{"compound": "GeSi2As3", "space_group": "No. 12", "method": "optB86b-vdW", "barrier to sliding [meV/Å²]": 2.57, "barrier to sliding, at the harder gap if there are two [meV/Å²]": 2.57}
{"compound": "Co4Ir5", "space_group": "No. 71", "method": "r2SCAN", "largest atomic moment [μB]": 1.91, "magnetisation [T]": 0.00, "size of the spin polarisation at Fermi level [%]": 0.00, "lead of parallel spins over the best other order [meV per magnetic atom]": -27}
{"compound": "YInO3 (yttrium indium oxide)", "space_group": "No. 62", "method": "r2SCAN+rVV10", "energy of formation [eV per atom]": -2.88}
{"compound": "Mn3FeGa4", "space_group": "P4/mmm", "system": "(104) surface", "method": "r2SCAN", "work function [eV]": 4.53}
{"compound": "(20-23) K4Zr5O12 surface", "space_group": "No. 164", "method": "r2SCAN", "surface energy [J/m²]": 1.05}
{"compound": "Ho4PdGa12", "space_group": "No. 229", "method": "r2SCAN", "bulk modulus [GPa]": 89}
{"compound": "ZrTi2N4", "space_group": "No. 63", "method": "r2SCAN", "volume [Å³ per atom]": 10.4}
{"compound": "BiZnVO5", "space_group": "No. 14", "method": "HSE06", "volume [Å³ per atom]": 14.2}